First-principles data

compound	system	method	remark	initial-state Zn 1s binding-energy shift (relative to its element's mean in the defect-free film) [eV]	initial-state Zn 1s binding-energy shift (relative to the same atom without the defect) [eV]
low-density a-InGaZnO4 (ρ = 5.24 g/cm³)	Zn atom (neighbours O at 1.91, 1.96 and 2.07 Å; H at 1.59 Å; nearest metal Zn at 2.85 Å; 1.59 Å from the defect) at an O vacancy holding one H (charge -1; as H on metal; the missing O was bonded to 1 Ga and 2 Zn; nearest metals Zn at 1.6 Å, Ga at 1.7 Å, Zn at 2.1 Å, Zn at 2.8 Å and Zn at 3.7 Å)	r2SCAN	not checked against measurements; a learned potential made the glass; it may ionize in a larger cell; metals trap two of the electrons, and in HSE06 such forms are almost never as stable as charge +1; without the cell's charged background, about 0.2 eV higher per unit of positive charge; with the core hole its sign may differ	0.15	0.24